First-principles data

| formula | space group | system | method | remark | result |
|---|---|---|---|---|---|
| PbAl₂SnO₆ | P4/mmm, no. 123 | - | PBEsol+U | - | DOS near EF (about ±0.2 eV) 0.238 states/eV per atom |
| PdMn₂ | P-3m1, no. 164 | - | PBE | not the ground state | DOS near EF (about ±0.2 eV) 0.961 states/eV per atom; average electron speed at the Fermi level 2.922 10⁵ m/s; electron spin polarization in an energy window around EF 8.16 %; Hill-averaged shear modulus GH 53.12 GPa; VRH-averaged elastic modulus E 134.1 GPa; elastic stiffness coefficient c11 185.9 GPa |
| NiCo₂Sn₂ | P3m1, no. 156 | - | PBE | - | DOS near EF (about ±0.2 eV) 1.092 states/eV per atom |
| D022-TiGa₃ | - | +0.8% biaxial strain in the (100) plane | PBE | - | DOS near EF (about ±0.2 eV) 0.351 states/eV per atom; average electron speed at the Fermi level 5.618 10⁵ m/s; total energy per atom referenced to zero strain 1.110 meV/atom; ⟨σ∥⟩ (tension positive) 1.406 GPa |
| SnSi₂CGe₂ | P3m1, no. 156 | - | PBE | - | DOS near EF (about ±0.2 eV) 0.273 states/eV per atom |
| Mo₃FeN₄ | P2/m, no. 10 | +3% uniaxial strain along [010] | PBE | - | DOS near EF (about ±0.2 eV) 0.587 states/eV per atom; electron spin polarization in an energy window around EF 0.50 %; largest single-site spin moment (m_max) 2.535 Bohr magnetons; total energy per atom referenced to zero strain 10.15 meV/atom; axial stress under uniaxial loading (tensile positive) 11.04 GPa |
| WTaAg₂ | Imm2, no. 44 | at 3 GPa | r2SCAN | - | DOS near EF (about ±0.2 eV) 0.787 states/eV per atom; average electron speed at the Fermi level 3.103 10⁵ m/s |
| RuIr | P-6m2 | +0.5% biaxial strain in the (10-10) plane | PBE | - | DOS near EF (about ±0.2 eV) 0.944 states/eV per atom; average electron speed at the Fermi level 5.278 10⁵ m/s; total energy per atom referenced to zero strain 1.458 meV/atom; ⟨σ∥⟩ (tension positive) 3.386 GPa |